Simulation summary

formula  system  functional  remark  result
densified vitreous SiO2  reaction Si-O + NH3 → Si-NH2 + H-O of one molecule with one Si-O bond, with the unreacted molecule near a typical 1.62 Å bond between the Si to be attacked (4 O neighbors) and the leaving O (2 Si neighbors, bond angle 137°)  r2SCAN+rVV10  the glass is a bond-switching model; other bonds change too  leaving-group distance d(Si–O_lg) at the attacked Si 1.62 Å; interatomic distance from the attacked Si center to the N of the reacting molecule 3.69 Å; N(molecule)–H(transferred) distance 1.02 Å; O(leaving)–H(transferred) distance 4.44 Å
amorphous phase of La2Si2O7  reaction Si-O + H2 → Si-H + H-O of one molecule with one Si-O bond, molecule placed beside a representative 1.63 Å Si–O bond prior to reaction, attacked Si with 4 O neighbours, leaving O with 1 Si and 2 La at 103°, 134° to the bond  r2SCAN+rVV10  a learned potential made the glass; other bonds change too  leaving-group distance d(Si–O_lg) at the attacked Si 1.63 Å; r(Si_attacked–H_mol) for the molecule's attacking atom 5.20 Å; interatomic distance between the reacting molecule's attacking H and the migrating H 0.76 Å; O(leaving)–H(transferred) distance 4.61 Å